Task: estimate the DFT (r2SCAN) result for a Ru atom occupying an Ir lattice site in AlIr (Pm3̄m).
Answer: Bader charge on Ru -1.92 e, local magnetic moment on Ru 0 μ_B, relaxation volume -1.2 Å3, closest Ru-Al contact 2.56 Å and closest Ru-Ir contact 3.01 Å

Task: estimate the r2SCAN on r2SCAN+rVV10 geometries result for a surface Ru atom (bonded to 9 Ru, and to 2 C and 2 Co of the adsorbate; 0.2 Å above the adsorbate-free surface's top heavy atom) beside intact adsorbed dicobalt hexacarbonyl tert-butylacetylene on bare Ru(0001) (coverage 0.63 per nm²) (remark: partly dissociated, with a bond stretched by over 18%).
Answer: ground-state partial charge on Ru from Bader analysis 0.13 e and atoms-in-molecules (AIM) charge on Ru with the core vacancy present and its charge counted -0.17 e

Q: What does DFT (r2SCAN) give for a single interstitial Ru atom in a-ZrSiO₄ (charge state q = +3, lowest-energy site per supercell, averaged over supercells) (remark: a learned potential made the glass)?
A: The Bader charge on the Ru atom is 1.61 e and the total magnetic moment is 3 μ_B.

Q: What does DFT (r2SCAN) give for a single interstitial Ru atom in a-As₂Se₃ (charge state q = +3, lowest-energy site per supercell, averaged over supercells) (remark: a learned potential made the glass; charge or spin leaves the guest in some cells; the guest binds to a flaw of the glass in some cells)?
A: The Bader charge on the Ru atom is 0.36 e and the total magnetic moment is 1 μ_B.

Q: What does DFT (r2SCAN) give for cleavage through a sheet of Ru on Cu sites in the (111) plane of Cu (Fm-3m) (6.03 Ru per nm² or 1 per 3 primitive cells of the plane, neutral cell, cut between atomic planes 2.06 Å apart, with Ru on the relaxed surface after cleaving)?
A: The Bader charge on Ru is -0.14 e, the closest Ru-Cu contact is 2.528 Å, the Ru height above the topmost host atom is -0.10 Å and the local magnetic moment on Ru is 1.20 μ_B.

Q: What does DFT (r2SCAN) give for an extra Ru atom in amorphous SrTiO3 (charge 0, mean over cells' lowest sites) (remark: a learned potential made the glass)?
A: The Bader charge on the Ru atom is 0.46 e and the total magnetic moment is 0.0 μ_B.

Task: estimate the DFT (r2SCAN) result for Ruᵢ migration in NbSi₂ (P6₂22).
Answer: Bader charge on Ru in the most stable configuration -2.36 e, magnetic moment of Ru in the lowest-energy state 0 μ_B, defect relaxation volume in the ground state 21.2 Å3, shortest Ru–Si interatomic distance in the most stable configuration 2.21 Å and shortest Ru–Nb interatomic distance in the most stable configuration 2.73 Å

Task: estimate the DFT (r2SCAN) result for an extra Ru atom in amorphous MgAl2O4 (charge 0, mean over cells' lowest sites) (remark: a learned potential made the glass).
Answer: Bader charge on the Ru atom -0.27 e and total magnetic moment 0.0 μ_B